Computed values

one Cu adatom on strained Al(111) (εxx = εyy = +3%) by r2SCAN+rVV10 => energy change when the adatom swaps with a surface atom -0.478 eV